{"formula": "an isolated pair of neutral Li atoms", "case": "lowest electronic state found, the interaction energy over the bare nuclei's repulsion", "xc": "scalar-relativistic r2SCAN", "remark": "not checked against measurements", "screening function (0.05 Å apart)": 0.781, "screening function (0.07 Å apart)": 0.712, "screening function (0.1 Å apart)": 0.627, "screening function (0.125 Å apart)": 0.571, "screening function (0.15 Å apart)": 0.523, "screening function (0.2 Å apart)": 0.449}
{"formula": "Al", "sg": "Fm-3m", "case": "interstitial N, in the lowest form on its migration path", "xc": "RPBE", "remark": "the same calculation in PBEsol missed its lab check", "isotropic principal value of the elastic dipole (positive if it expands the crystal) [eV]": 5.1}
{"formula": "interstitial B at the coincidence interface of tetragonal WSi2(110) with Si-terminated 3C-SiC(111)", "case": "one solute atom per 0.71 nm², matched at 4:9 surface cells, rotated by 0.2°, SiC strained by -1.7% and -2.5%", "xc": "RPBE", "remark": "not checked against measurements; an idealized interface, with no sites tried inside the SiC", "segregation energy from an interstitial site in bulk WSi2 (negative if bound) (most stable site) [eV]": -2.35}
{"formula": "amorphous InGaZnO4 with 6.9 OH groups/nm²", "case": "surface Ga atom (bonded to 4 O, and to F of the adsorbate; 1.8 Å below the adsorbate-free surface's top heavy atom) beside reacted NF3 (split into FNO (with O from the slab, with no bond to the surface), F (on Ga and Zn) and F (on Ga)), coverage 0.86 per nm²", "xc": "r2SCAN on r2SCAN+rVV10 geometries", "remark": "one small patch, and a learned potential made the glass; the surface is metastable, as it has a lower form; other products may be lower", "Bader charge of Ga (ground state) [e]": 1.98, "Bader charge of Ga (with the core hole, counting its charge) [e]": 2.37}
{"formula": "dissociation of adsorbed TiHI3 into TiI3* and H* on Al-terminated Al3Ti(110)", "xc": "rev-vdW-DF2", "remark": "this method puts whole depositions too far uphill", "reaction energy (each species adsorbed separately) [eV]": 0.27}
{"formula": "Sr-substituted SrTiO3 perovskite (1 Sr replacing Ti, 1 O vacancy, 8-f.u. cell)", "case": "lowest arrangement found, stress-free, space group P1, pseudocubic axes a ≤ b ≤ c", "xc": "PBEsol on r2SCAN+rVV10 geometries", "remark": "not checked against measurements", "mean Born effective charge of Sr along a [e]": 2.58, "mean Born effective charge of Sr along b [e]": 2.58, "mean Born effective charge of Sr along c [e]": 2.65, "mean Born effective charge of Ti along a [e]": 5.92, "mean Born effective charge of Ti along b [e]": 5.94, "mean Born effective charge of Ti along c [e]": 5.61}
{"formula": "indium gallium oxide (amorphous, 3 In per 1 Ga)", "case": "O atom (neighbours Ga at 1.90 Å (which has 3 O), Ga at 2.14 Å (4 O), In at 2.19 Å (6 O), In at 2.37 Å (6 O); 2.61 Å from the defect) at an O vacancy (charge 0; the missing O was bonded to 1 In and 2 Ga; nearest metals Ga at 1.6 Å, Ga at 1.9 Å, In at 2.0 Å, Ga at 3.2 Å and In at 3.2 Å)", "xc": "HSE06 ΔSCF on r2SCAN geometries", "remark": "not checked against measurements; a learned potential made the glass", "core-level O 1s binding-energy shift (relative to its element's mean in the defect-free film) [eV]": -0.05}
{"formula": "substrate-free HfO2 film 6 cation layers thick, cut parallel to the (100) plane of the antipolar Pbca crystal", "case": "indexed on a 10.0 × 5.2 × 5.0 Å cell, with 2 × (O added as a peroxide) on each face per 26 Å² cell", "xc": "r2SCAN+rVV10", "remark": "not checked against measurements", "surface stress along the cell's 5.04 Å edge (positive if tensile) [N/m]": 3.12, "surface stress perpendicular to the cell's 5.04 Å edge (positive if tensile) [N/m]": 4.19, "magnitude of the shear surface stress along the cell's 5.04 Å edge [N/m]": 0.76}
{"formula": "w-Al0.75Sc0.25N with 2.08% P on the anion sublattice", "case": "stress-free, one quasi-random Al36Sc12PN47 cell", "xc": "DFT-r2SCAN", "remark": "not checked against measurements", "lattice constant a [Å]": 3.243, "lattice constant c [Å]": 5.017}
{"formula": "InGaZnO4 (R3m) with W on 25% of the In sites (3.1×10²¹ cm⁻³)", "case": "crystal with Ga and Zn in separate layers, periodic array of neutral dopants, at the undoped r2SCAN lattice, no spin-orbit coupling", "xc": "HSE06 on r2SCAN geometries", "remark": "not checked against measurements; one dopant per cell can't show mixed charge states; dopant states pin the Fermi level, so the carrier count is an estimate", "number of free electrons per dopant": 0.02}
{"formula": "PH3 adsorbed on bare GaN(10-10)", "case": "coverage 1.01 per nm², intact", "xc": "RPBE-D3//r2SCAN+rVV10", "remark": "not checked against measurements", "adsorption energy (negative if bound) [eV]": -0.91}
{"formula": "Al(N(CH3)2)2Cp(ads) on aluminum/cobalt-terminated CoAl(110)", "xc": "r2SCAN+rVV10//rev-vdW-DF2", "remark": "the same calculation in rev-vdW-DF2 missed its lab check; the program warned about an electronic state; the slab's lower magnetic state isn't used", "formation energy (against Al(N(CH3)2)2Cp(g)) [eV]": -3.97, "formation energy (against Al(s), CH4(g), NH3(g) and H2(g)) [eV]": 6.48}